compound	space group	method	remark	formation energy per atom [eV/atom]
ZnSnPb₂O₄ (zinc tin lead oxide)	No. 107	DFT (PBE)	doubtful: it includes the strain energy of another functional's geometry	-1.19
In4AlP4As	Imm2	DFT (PBE)	-	-0.29